DFT results

3C-silicon carbide, Asᵢ by r2SCAN with HSE06 band edges (remark: a lower state may be missing; the guest may have taken a host atom's site) -> ZPL for capture of a valence-band hole (initial charge state +1) 1.23 eV, Franck-Condon shift d_FC for capture of a hole by a center of charge +1 0.37 eV, average vibrational quantum for hole capture by a center of charge +1 122 meV, lower bound on the electron–phonon coupling strength (Huang–Rhys S) for hole capture at defect charge +1 3.1, classical barrier ΔE_b for non-radiative hole capture in the +1 charge state 0.50 eV, PL band width W(300 K) for hole capture by the +1 state 0.51 eV